Within GGA-PBEsol, CaYB4 (P6/mmm) (on the lattice of CaScB4) is found to have a ρ0λ along c of 89.12 10⁻¹⁶ Ω m². CrVO4-type GaPO4 (Cmcm) was studied in r²SCAN, where its ρ equals 4.426 g/cm^3, its average nearest-neighbor distance equals 1.591 Å, its lattice parameter a equals 5.191 Å, its b-axis lattice constant equals 7.672 Å, its unit-cell parameter c equals 6.206 Å and its mean bond length between the P site and its 4 nearest neighbours equals 1.540 Å. As measured, GaPO4 (α-quartz homeotype, P3121) has a density of 3.57 g/cm³ (single crystal, 298 K).